Calculated properties

MgCdCo2Ni2In2 [P-4m2], at 4 GPa by HSE => calculated band gap 0.0 eV
NaBiS2 [Cm] by GGA-PBEsol => volume 24 Å³/atom
RuCoNi2Al6 [P3m1, no. 156] by GGA-PBEsol => bulk modulus 146 GPa
LaCr7O12 [Im-3] by r²SCAN (remark: doubtful: it includes the strain energy of another functional's geometry) => formation energy -2.5 eV/atom